DFT results

[r²SCAN0] PbAl₂O₄ (lead aluminate) (Ama2): calculated minimum direct band gap = 6.32 eV, crystallographic density Dx = 5.51 g cm⁻³, decomposition energy ΔEd (compound minus competing phases) = 16 meV per atom [measured: PbAl2O4 (P21): density 5640 kg/m³]
[r²SCANh] ZnIn2SnP4 (I-4): calculated minimum direct band gap = 1.58 eV, calculated fundamental gap including spin–orbit effects = 1.56 eV, crystallographic density Dx = 4.65 g cm⁻³, decomposition energy ΔEd (compound minus competing phases) = 4 meV per atom
[HSE06] scandium gallium oxide ScGaO₃ (P6₃cm): calculated minimum direct band gap = 5.11 eV
[HSE06] Ga₂SiO₄F₂ (Pnma): calculated minimum direct band gap = 6.09 eV, calculated fundamental gap including spin–orbit effects = 6.09 eV, crystallographic density Dx = 4.79 g cm⁻³, decomposition energy ΔEd (compound minus competing phases) = 5 meV per atom
[HSE06] CdAlON (Pmc2₁): calculated minimum direct band gap = 2.73 eV
[HSE06] Zn4Te3S (P-43m): calculated minimum direct band gap = 2.06 eV
[HSE06] ordered Ga₀.₅Al₀.₅Sb (P4̄m2): calculated minimum direct band gap = 1.26 eV
[HSE06] spinel zinc gallate: calculated minimum direct band gap = 4.56 eV
[r²SCANh] ordered Mg₀.₈Hg₀.₂S (Cmc2₁): calculated minimum direct band gap = 3.39 eV, calculated fundamental gap including spin–orbit effects = 3.37 eV, crystallographic density Dx = 3.28 g cm⁻³, decomposition energy ΔEd (compound minus competing phases) = 27 meV per atom
[HSE06] Ba3CdNb2O9 (P-3c1): calculated minimum direct band gap = 4.51 eV
[HSE06] cesium bismuth oxide Cs₃BiO₃ (P2₁3): calculated minimum direct band gap = 4.33 eV
[HSE06] CuIn₅Se₄S₄ (C2): calculated minimum direct band gap = 1.52 eV, crystallographic density Dx = 4.80 g cm⁻³, decomposition energy ΔEd (compound minus competing phases) = 13 meV per atom